Simulation summary

r2SCAN+rVV10 run on Ga₃N₂Sb in P3m1, #156, +2.25% biaxial strain in the (0001) plane, other dimensions held finished: average nearest-neighbor distance ⟨dNN⟩ = 2.090 angstrom, d_min(N–first shell) = 1.949 angstrom, longest N–neighbour distance in the first coordination sphere = 1.992 angstrom
r²SCAN run on TaNb5N6 in Imm2, -3% uniaxial strain along [001], other dimensions held finished: average nearest-neighbor distance ⟨dNN⟩ = 2.195 angstrom, d_min(Ta–first shell) = 2.185 angstrom, longest Ta–neighbour distance in the first coordination sphere = 2.211 angstrom
GGA-PBEsol run on MnCoNi₂ in Pmmm, #47, +1% uniaxial strain along [001], other dimensions held finished: average nearest-neighbor distance ⟨dNN⟩ = 2.450 angstrom, d_min(Co–first shell) = 2.462 angstrom, longest Co–neighbour distance in the first coordination sphere = 2.495 angstrom
rev-vdW-DF2 run on CrSeTe in P3m1, #156, +2.25% shear strain between [0001] and [11-20] finished: average nearest-neighbor distance ⟨dNN⟩ = 2.542 angstrom, d_min(Te–first shell) = 2.713 angstrom, longest Te–neighbour distance in the first coordination sphere = 2.722 angstrom